compound & case & functional & remark & areal density of contacts from the film's Ti to the electrode's O [per nm²] & shortest length of contacts from the film's Ti to the electrode's O [Å] & mean length of contacts from the film's Ti to the electrode's O [Å] & areal density of contacts from the film's O to the electrode's Sr [per nm²] & shortest length of contacts from the film's O to the electrode's Sr [Å] & mean length of contacts from the film's O to the electrode's Sr [Å] \\
\hline
shorted capacitor of tetragonal (P4mm) BaTiO$_3$ (001) on SrO-ended SrRuO$_3$(001) and under Ag(001) & 17 cation planes thick, ending in TiO2, cubic perovskite SrRuO3 and fcc Ag strained to fit the film, abrupt single-domain model, polarized away from the top interface, at the interface that the polarization points toward & r2SCAN+rVV10 & not checked against measurements & 6.4 & 1.81 & 1.81 & 25.4 & 2.85 & 2.85 \\